First-principles data

Compound, Case, Method, Remark, Atoms-in-molecules (AIM) charge on W in the ground state [e], "Q_Bader of W (final state, incl. core-hole charge) [e]"
clean (110) surface of tungsten, "surface W atom (bonded to H and 10 W, and to C and Al of the adsorbate; 0.1 Å above the adsorbate-free surface's top heavy atom) beside intact adsorbed AlMe3, coverage 0.88 per nm²", r2SCAN on r2SCAN+rVV10 geometries, "at best metastable, as a reacted form is lower", -0.07, -0.68